Calculated properties

compound & symmetry & case & method & remark & density of states within about 0.4 eV of the Fermi level [states/eV per atom] \\
\hline
Mo1 Si8 Ti3 & C2 & magnesium at the titanium position (MgTi) (site 2 of 2), substituted fraction x = 1/15 & r²SCAN & - & 0.356 \\
rock-salt niobium monocarbide & Fm$\bar{3}$m & - & GGA-PBEsol & - & 0.361 \\
B1 indium(III) nitride & - & - & GGA-PBEsol & doubtful & 0.046 \\
body-centered cubic lithium metal & - & neutral lithium interstitial (Li$_{\mathrm{i}}$), 54 atoms per supercell & r²SCAN & - & 0.434 \\